Calculated properties

[DFT-PBEsol] Zr3In (Pm-3m), r2SCAN structure: ballistic conductance per unit area across the (001) plane = 0.498 ×10¹⁵ S/m², ballistic conductance per unit area across the (110) plane = 0.506 ×10¹⁵ S/m², ballistic conductance per unit area across the (111) plane = 0.487 ×10¹⁵ S/m²
[r2SCAN ΔSCF] corundum (alumina), complex of a chlorine-for-oxygen substitution and a hydrogen interstitial defect, charge +2, atom: Cl with 3 Al at 2.13 to 2.23 Å and 6 O at 2.64 to 2.71 Å, part of the defect (remark: such values missed their lab check, which had only other elements): Cl 2p BE shift referenced to the chlorine-on-oxygen defect with charge +1 = -0.55 eV, Cl 2p initial-state CLS vs. Cl_O (q = +1) = -0.59 eV, final-state relaxation contribution to the Cl 2p BE shift (reference: Cl on the O sublattice at charge +1) = 0.04 eV
[RPBE + transition-state theory with r2SCAN vibrations] Ru2Si (#62), 0.2 at.% excess Si (remark: the same calculation in r2SCAN missed its lab check on diffusion in compounds; a lower path may exist): diffusion activation energy Q of Ru along [100] for net transport, not tracer diffusion, at 300 °C = 2.18 eV, log10 of the mass-transport (non-tracer) diffusion coefficient of Ru along the a axis in cm²/s at 100 °C = -34.1, log10 of the mass-transport (non-tracer) diffusion coefficient of Ru along the a axis in cm²/s at 300 °C = -23.8, log10 of the mass-transport (non-tracer) diffusion coefficient of Ru along the a axis in cm²/s at 400 °C = -20.9
[r2SCAN+rVV10] non-crystalline SiCN hydrogenated to 39 at.% H (cell formula Si36N22C28H54), one He atom, at one cell's lowest site, centred 3.08 Å from the nearest atom of the undisturbed glass, closest contact He to H 3.09 Å (remark: not checked against measurements; the glass is a bond-switching model): energy of solution from the gas phase (negative if energetically favourable) = -0.03 eV, zero-point energy correction to the solution energy = 0.01 eV
[DFT-HSE06] monoclinic P21/c HfO2 with 6.25% cation-site Co doping and 3.12% of O sites vacant for charge compensation, stress-free, one quasi-random Hf30Co2O62 cell (remark: not checked against measurements): mean electronic dielectric constant = 4.21
[rev-vdW-DF2] SiH3(NiPr2) on θ-TaN(0001) with a full NH layer in place of the next N layer, coverage 1.12 per nm², intact (remark: not checked against measurements; an idealized termination): E_ads (negative for stable adsorption) = -0.55 eV
[r2SCAN+rVV10//rev-vdW-DF2] reaction of adsorbed H2 with adsorbed I to give adsorbed HI and adsorbed H on the Si-terminated (110) surface of Mo3Si (remark: the same calculation in rev-vdW-DF2 missed its lab check; the top lies below the separated reactants or products): activation energy relative to the separately adsorbed reactants = 1.19 eV
[HSE06 ΔSCF] orthorhombic Hf0.5Zr0.5O2(100) film on an amorphous SiO2 substrate, O atom (bonded to 1 Si at 1.60 Å and 1 Zr at 2.06 Å with an angle of 103°; 2.6 Å from the defect's centre; 0.9 Å into the amorphous SiO2 from the interface) at interstitial H (charge -1; 1.1 Å into the orthorhombic Hf0.5Zr0.5O2 from the interface) in a stack (remark: atoms' shifts narrowly missed their lab check; one small model of the interface; the alloy is an ordered stand-in): O 1s core-level shift relative to the same atom in the defect-free structure = -0.25 eV
[DFT-r2SCAN] amorphous InGaZnO4 of low density (4.75 g/cm³), O atom (neighbours Zn at 2.01 Å (which has 4 O), Ga at 2.02 Å (3 O), In at 2.21 Å (5 O), In at 2.21 Å (4 O); 2.51 Å from the defect) at an O vacancy (charge 0; the missing O was bonded to 2 In and 1 Ga; nearest metals Ga at 1.4 Å, In at 1.7 Å, In at 2.3 Å, Ga at 3.3 Å and Zn at 3.8 Å) (remark: not checked against measurements; a learned potential made the glass; with the core hole its sign may differ): initial-state O 1s binding energy relative to the average for oxygen in the defect-free film = 0.46 eV, initial-state O 1s core-level binding energy shift relative to the same atom in the defect-free structure = 0.34 eV
[scalar-relativistic PBE0] an isolated pair of neutral Al and Cs atoms, lowest electronic state found, classical scattering by the repulsive part of the potential, by centre-of-mass energy (remark: not checked against measurements): transport cross-section σ_tr at E = 100 eV = 4.59 Å², transport cross-section σ_tr at E = 300 eV = 2.53 Å², transport cross-section σ_tr at E = 1000 eV = 1.25 Å², transport cross-section σ_tr at E = 3000 eV = 0.584 Å²
[DFT-HSE06] β-zirconium monosilicide (#63) (remark: not checked against measurements): ballistic conductance per unit area across the (111) plane = 0.305 ×10¹⁵ S/m², mean ballistic G/A, averaged over all planes = 0.314 ×10¹⁵ S/m²
[ωB97M-V//ωB97X-D3(BJ)] gaseous Al(SH)2, name: bis(sulfanyl)aluminium: Al 3s contribution to the orbital from which the electron is removed in vertical ionisation = 38 %, S 3p contribution to the orbital from which the electron is removed in vertical ionisation = 28 %, Al 3p contribution to the orbital from which the electron is removed in vertical ionisation = 27 %, residual weight of the vertically ionized orbital after projecting out the occupied free-atom shells = 7 %, root-mean-square orbital radius r_rms of the electron removed by vertical ionization = 2.0 Å
[RPBE//rev-vdW-DF2] Ta(C2H5)Br4 surface species on an Al3Ta(110) slab with aluminum termination (remark: the same calculation in rev-vdW-DF2 missed its lab check): formation energy taking Ta(s), HBr(g), CH4(g) and H2(g) as the reference states = -1.80 eV
[ωB97M-V/C-PCM//B3LYP-D4] Si(CH3)(OH)2–OSi(OH)3 + HF2⁻(aq) (Si–O cleavage, low-k SiCOH cluster model), 3 further explicit waters, etchant at 1 mol/L, associative path (remark: this method missed its lab check): ΔG‡ at 25 °C (maximum rise in G from the reactants or any prior minimum) = 47.9 kJ/mol, log₁₀(k_TST/s⁻¹) per bond (25 °C, [etchant] = 1 M) = 4.4
[DFT-r2SCAN] gallium nitride (#186), yttrium at a substitutional gallium site at the extrinsic stacking fault on the (0001) plane, charge 0 (remark: not checked against measurements): ΔE_seg (site adjacent to the fault plane, nearest position, negative = segregation favored) = 0.174 eV, E_seg at the most stable site near the fault, negative for binding = 0.015 eV, change in fault energy per 1% of sites, estimated for a dilute random solid solution = 10.3 mJ/m²
[transition-state theory with Eckart tunneling on r2SCAN-D4//ωB97X-D3(BJ)] gas-phase ligand exchange Si(CH3)3(N(CH3)2) + SiH2Cl2 → SiCl(CH3)3 + SiH2ClN(CH3)2 (remark: not checked against measurements): log10 k_HPL at 100 °C (k in cm³/molecule/s) = -28.8, log10 k_HPL at 200 °C (k in cm³/molecule/s) = -26.2, log10 k_HPL at 300 °C (k in cm³/molecule/s) = -24.6, log10 k_HPL at 400 °C (k in cm³/molecule/s) = -23.3
[HSE06 + Boltzmann transport with a constant relaxation time] ScNiGe (#62), r2SCAN structure, axes b < a < c (remark: the same calculation in r2SCAN missed its lab check on Hall coefficients for a constant mean free path; so anisotropic that a polycrystal's value can lie far from the mean): ordinary Hall coefficient R_0 at 295 K in a weak field parallel to a (negative for electron-like carriers) = 5.71 ×10⁻¹⁰ m³/C, ordinary Hall coefficient for B ∥ b and ω_cτ ≪ 1 at 295 K (R_H < 0 for electrons) = 1.46 ×10⁻¹⁰ m³/C, weak-field ordinary Hall constant at 295 K for a c-axis field (positive if hole-like) = 1.84 ×10⁻¹⁰ m³/C, directionally averaged low-field Hall coefficient R_0 at T = 295 K = 3.00 ×10⁻¹⁰ m³/C
[PBE0-D3(BJ)//ωB97X-D3(BJ)] gas-phase DEA reaction IrO3 + e⁻ → IrO2⁻ + O (remark: not checked against measurements): thermodynamic threshold (T = 0 K) = 0.93 eV
[rev-vdW-DF2] S in place of one Ir atom 2.2 Å below the stepped Ir(211) surface (remark: this method missed its lab check on pure metals; metastable, as the impurity lies over 1 eV lower away from the site): energy to replace one iridium atom with sulfur, using gaseous H2S minus H2 as the source and solid iridium as the sink = 1.83 eV, energy of segregation from the corresponding site 4.6 Å deep to this site (negative if favorable) = -0.58 eV
[PBEsol ΔSCF on r2SCAN+rVV10 geometries] clean CoSi2(111) with the surface stacking sequence Si/Co/Si, surface Co atom (bonded to 7 Si, and to Cl of the adsorbate; 0.5 Å below the adsorbate-free surface's top heavy atom) beside adsorbed atomic Cl, coverage 0.91 per nm² (remark: its lab check passed, but had no case like this; its calibration, in a metal, may not carry over): binding energy E_b of the cobalt 2p3/2 level with respect to the Fermi energy after calibration to one experimental line = 778.28 eV
[r2SCAN+rVV10] amorphous SiO2, one Ar atom, at one cell's lowest site, centred 3.05 Å from the nearest atom of the undisturbed glass, closest contact Ar to O 3.10 Å, at rest (remark: a learned potential made the glass): net Bader charge of the argon atom = 0.00 e, largest atomic displacement u_max (glass atoms only) = 0.06 Å, deformation energy of the glass = 0.01 eV
[DFT-r2SCAN] amorphous InGaZnO_x (In/Ga/Zn molar ratio 4/2/3), Zn atom (bonded to 4 O at 1.94 to 2.06 Å), defect-free, quenched sample 6 (remark: such values missed their lab check; a learned potential made the glass): ⁶⁷Zn NQCC (C_Q) = -21.0 MHz, electric field gradient asymmetry parameter = 0.64
[B2GP-PLYP-D3(BJ)//ωB97X-D3(BJ)] gas-phase dissociative ionization e⁻ + SiCpMe → SiMe + Cp⁺ + 2 e⁻ (remark: not checked against measurements): thermodynamic threshold (T = 0 K) = 11.25 eV
[harmonic transition-state theory on rev-vdW-DF2] reaction Mo(CH2CHCH2)Cp(CO)2* + H* → MoCp(CO)2* + CH3CHCH2* on Mo(321) (remark: this method missed its lab check on barriers; the saddle is only one stage's, and another may be higher; a lower path, on which other bonds change too, may exist; the barrier may be far too high, as the path may not begin at the reactant's lowest pose; DFT didn't follow the whole path): log10 of the forward rate coefficient in s⁻¹ per surface site at 200 °C, for unit coverages of the reactants = -9.9, log10 of the forward rate coefficient in s⁻¹ per surface site at 300 °C, for unit coverages of the reactants = -5.8, log10 of the forward rate coefficient in s⁻¹ per surface site at 400 °C, for unit coverages of the reactants = -2.9, lg(k_rev/s⁻¹) at 300 °C, site-normalised, unit coverages = -8.0